DFT results

Sn$_2$NiSrGe (space group I4mm) by HSE06 -> calculated E$_{gap}$ 0.0 eV